r2SCANh gives RhVO4 (Pnc2) an E_f of -1.83 eV/atom.
DD-r2SCANH with spin-orbit coupling predicts that Na4ZnO3 (Cc) has a minimum direct energy gap less the fundamental gap with the dielectric-dependent hybrid DD-r²SCANH of 0.00 eV.
r2SCAN+rVV10 predicts that Tl2In10Sn3Te19 (C2) has a lattice thermal conductivity along the a axis at 300 K from the Boltzmann transport equation with r2SCAN of 0.29 W m-1 K-1, a phonon thermal conductivity along b at 300 K from r²SCAN Boltzmann transport calculations of 0.22 W m-1 K-1, a κ_ph ∥ c (300 K, BTE, r2SCAN) of 0.25 W m-1 K-1, a κ-weighted median phonon MFP (r2SCAN, BTE, 300 K) of 19.4 nm, an average LTC at 300 K excluding isotope scattering, from r2SCAN Boltzmann transport calculations of 0.25 W m-1 K-1 and a τ_4ph⁻¹/τ_tot⁻¹ for heat-carrying modes (r2SCAN-BTE, T = 300 K) of 21.6 %.
linear response in r2SCAN predicts that NbOsSn (F-43m) has an EPC constant λ of 1.17.
r²SCAN predicts that ZrBeP (P6_3/mmc) has a net magnetization of 0.00 μ_B/atom.
r²SCAN gives Ni3SeS2 (Imm2) an rms electron velocity at the Fermi level of 3.51 10⁵ m/s, a plasma frequency ω_p along a of 5.04 eV, a Drude plasma frequency for E ∥ b of 2.57 eV and a ħω_p,c of 3.68 eV.
r²SCAN predicts that YSi3O (P-3m1) has an E_f of -1.41 eV/atom.
r2SCAN+rVV10 gives a (1 0 1) slab of AgGaHfS4 (Imma) an ionization potential (IP) of 4.75 eV.